Computed values

1. α-In<sub>2</sub>Se<sub>3</sub>-structured Ga<sub>2</sub>Se<sub>3</sub> single layer, with +4% strain applied biaxially, polarization flipped uniformly at constant lattice parameters: HSE06 on r2SCAN+rVV10 geometries (remark: not checked against measurements; not at this method's own saddle) switching barrier 4.09 meV per 5-atom cell
2. an α-In2Se3-type monolayer of In2Se3, uniform polarization reversal at fixed lattice: RPA@PBEsol on r2SCAN+rVV10 geometries (remark: not checked against measurements; not at this method's own saddle) switching barrier 35.70 meV per 5-atom cell